Calculated properties

r²SCAN with HSE06 band edges predicts that a nitrogen-for-selenium substitution in Cu₃Ga₃SiSe₈ (space group No. 81) (site 4h at 0.25 0.25 0.39, in the growth that favours it most) (remark: further charges may be stable) has a defect formation energy E^f for a mid-gap Fermi level of 2.15 eV.

r²SCAN with HSE06 band edges gives a copper vacancy in Rb₂Cu₂TiS₄ (space group No. 132) (in the growth that favours it most) a defect formation energy E^f for a mid-gap Fermi level of 0.10 eV.